First-principles data

## Sn3GeSi2N8 in R3m, neutral Si_N defect (next to 1 Ge), 28-atom cell
HSE06 results
remark: doubtful
net spin magnetisation per cell: 1 Bohr magnetons
largest single-site spin moment (m_max): 0.176 Bohr magnetons

## ZnCoMn2 in F-43m
OFR2 results
calculated band-gap energy: 0.0 eV

## IrLiK3O4 in C2/c
r2SCAN+D3(BJ)-ATM results
largest single-site spin moment (m_max): 1.368 Bohr magnetons

## CuMg5, (10-10)-oriented film, about 9 Å thick ({11-20} on the underlying hexagonal axes)
PBEsol+D3(BJ) results
electronic density of states near the Fermi level (within about 0.2 eV): 0.458 states/eV per atom

## Al4Ag3MgCa2 in C222, Zn_Al defect (site 1 of 3), 1 in 12
SG4 results
electronic density of states near the Fermi level (within about 0.4 eV): 0.492 states/eV per atom

## (11-20)-oriented Cu3YP2 surface in P-3m1, 7.9 Å film
r²SCAN results
mean nearest-neighbor separation: 2.402 Å
extent of the slab's atomic coordinates along the surface normal: 6.226 Å
min. internuclear distance: 2.286 Å

## SnZnP2O8 in C2/m
HSE06 results
calculated band-gap energy: 4.7 eV

## ZrNbN in P4/nmm, (101) surface, 9.1 Å film
r2SCAN+rVV10 results
electronic density of states near the Fermi level (within about 0.2 eV): 0.776 states/eV per atom